amorphous indium gallium zinc oxide with an atomic ratio of In:Ga:Zn = 1:4:1, Ga atom (bonded to 5 O at 1.87 to 2.15 Å), melt-quench model no. 1, without defects / r2SCAN with semicore states (remark: such values missed their lab check; a learned potential made the glass) / ⁷¹Ga NMR quadrupolar coupling parameter C_Q 16.2 MHz
InGaZnO$_4$ (amorphous, quench rate = 3 K/ps), In atom (bonded to 5 O and 1 H; to 5 O without the defect; 2.44 Å from the defect) at an O vacancy holding one H (charge -1; as H on metal; the missing O was bonded to 1 In, 1 Ga and 2 Zn; nearest metals Ga at 1.7 Å, Zn at 1.9 Å, In at 2.4 Å, Zn at 2.5 Å and Ga at 3.5 Å) / DFT (r2SCAN) (remark: such values missed their lab check, which had only other elements; a learned potential made the glass; it may ionize in a larger cell; metals trap two of the electrons, and in HSE06 such forms are almost never as stable as charge +1) / ¹¹⁵In quadrupole coupling C_Q (eQV_zz/h) -212 MHz / η (EFG) 0.30
H incorporated interstitially at the interface of a commensurate heterostructure of tetragonal WSi$_2$(110) and Ta-terminated WC-type TaN(0001), one solute atom per 0.71 nm², with TaN strained 3.1% and 2.3% to fit a 4:9 surface-cell match at 0.2° rotation / RPBE (remark: the same calculation in r2SCAN missed its lab check; an idealized interface, with no sites tried inside the TaN; the conductor would break within itself first) / solute-induced change in the work of separation per solute atom in the Rice-Wang model, solute on the TaN side after fracture (negative = embrittling) -1.47 eV
(2×1)-reconstructed Si$_{0.5}$Ge$_{0.5}$(100) with each dimer atom capped by one H, reaction Si-H* + SiH3Me → Si-SiH2Me* + H2 (SiH3Me = methylsilane), A = 1.22 nm² per cell / HSE06-D3(BJ)//r2SCAN+rVV10 (remark: not checked against measurements; one random arrangement of the alloy; other bonds change too) / reaction energy with the products still adsorbed, referenced to the separated reactants -0.39 eV / reaction energy including product desorption, relative to the separated reactants -0.33 eV / by-product desorption energy 0.07 eV